1. ZnHg2Se3 (P1): PET-OMat-S+D3(BJ) (machine-learned potential) (remark: doubtful: the cell and its end members may not have kept one structure) ΔE_mix vs. P3221 HgSe and P3221 ZnSe 21.62 meV per atom
2. BaAu2 (I41/amd, no. 141), (110) surface, 7.8 Å slab: PET-OMat-S (machine-learned potential) surface energy 0.38 J/m²